First-principles data

DD-r²SCAN run on diamond cubic silicon (Fd-3m, #227), In(Si)–Au(Si), spin magnetic moments of 2 and 1 μB in charge states 0 and -1, respectively (remark: the spin is unsure) finished: ΔQ in the one-dimensional configuration coordinate diagram (0/-1) = 2.31 amu^½ Å, largest single-atom relaxation between charge states 0 and -1 = 0.12 Å
DD-r²SCAN run on polar orthorhombic hafnia (Pca2₁, #29), Lu(Hf) defect, spin magnetic moments of 2 and 1 μB in charge states +1 and 0, respectively (remark: the same atoms are lower as another defect) finished: ΔQ in the one-dimensional configuration coordinate diagram (+1/0) = 3.40 amu^½ Å, largest single-atom relaxation between charge states +1 and 0 = 0.15 Å
DD-r²SCAN run on β-Si3N4 (P63/m), interstitial Rh, net spin 1 μB at charge -2 and 0 μB at charge -3 (remark: one charge is never the lowest (negative U); the same atoms are lower as another defect) finished: ΔQ in the one-dimensional configuration coordinate diagram (-2/-3) = 2.02 amu^½ Å, largest single-atom relaxation between charge states -2 and -3 = 0.27 Å
HSE06 hybrid DFT run on wurtzite gallium(III) nitride, Si(N) defect, spin magnetic moments of 2 and 1 μB in charge states +1 and 0, respectively (remark: one charge is never the lowest (negative U); the same atoms are lower as another defect) finished: ΔQ in the one-dimensional configuration coordinate diagram (+1/0) = 1.55 amu^½ Å, largest single-atom relaxation between charge states +1 and 0 = 0.10 Å
HSE06 hybrid DFT run on corundum (aluminum oxide), Auᵢ defect, μ_tot(q = +1) = 0 μB, μ_tot(q = 0) = 1 μB, q = +1 in a metastable atomic configuration (remark: one charge is never the lowest (negative U)) finished: ΔQ in the one-dimensional configuration coordinate diagram (+1/0) = 3.41 amu^½ Å, largest single-atom relaxation between charge states +1 and 0 = 0.21 Å
r2SCAN meta-GGA run on 4H-silicon carbide (P6₃mc, #186), Hᵢ–C(Si), at a hexagonal (h) Si lattice site, total spin moment 0 μB in the +1 charge state and 1 μB in the 0 charge state, a metastable rather than ground state in the +1 charge state finished: ΔQ in the one-dimensional configuration coordinate diagram (+1/0) = 0.57 amu^½ Å, largest single-atom relaxation between charge states +1 and 0 = 0.05 Å
HISS run on quartz (silicon dioxide) (P3₂21, #154), Siᵢ defect, spin magnetic moments of 1 and 0 μB in charge states +3 and +2, respectively (remark: one charge is never the lowest (negative U); an unsure charge correction) finished: ΔQ in the one-dimensional configuration coordinate diagram (+3/+2) = 3.76 amu^½ Å, largest single-atom relaxation between charge states +3 and +2 = 0.28 Å
HSE06 hybrid DFT run on monoclinic gallium(III) oxide, Cᵢ defect, spin magnetic moments of 0 and 1 μB in charge states +2 and +1, respectively (remark: one charge is never the lowest (negative U)) finished: ΔQ in the one-dimensional configuration coordinate diagram (+2/+1) = 2.42 amu^½ Å, largest single-atom relaxation between charge states +2 and +1 = 0.19 Å
r2SCAN meta-GGA run on InGaZnO4 (P2/m), Cr on Ga's site, with its cations ordered, net spin 1 μB at charge +2 and 2 μB at charge +1 finished: ΔQ in the one-dimensional configuration coordinate diagram (+2/+1) = 2.24 amu^½ Å, largest single-atom relaxation between charge states +2 and +1 = 0.15 Å
HISS run on monoclinic ZrO2 (P21/c), vacancy of Zr, net spin 0 μB at charge 0 and 1 μB at charge -1 finished: ΔQ in the one-dimensional configuration coordinate diagram (0/-1) = 5.10 amu^½ Å, largest single-atom relaxation between charge states 0 and -1 = 0.83 Å
HSE06+D3(BJ) run on O vacancy near the interface of amorphous HfO₂ on monolayer WSe₂, 2.0 Å from interface 2 in a-HfO₂, coordinated by 3 Hf (remark: one site in one model; one charge is only metastable; the defect moves or rebonds away from this site; this method missed its lab check; includes rebonding) finished: ΔQ = (Σ mi ΔR_i²)^½ between charge states +1 and 0 = 5.2 amu^½ Å
HISS run on diamond-cubic Ge (Fd-3m), C on Ge's site next to interstitial H, net spin 1 μB at charge 0 and 0 μB at charge -1, in a metastable form at charge 0 (remark: it has rearranged away from the named sites) finished: ΔQ in the one-dimensional configuration coordinate diagram (0/-1) = 3.85 amu^½ Å, largest single-atom relaxation between charge states 0 and -1 = 0.36 Å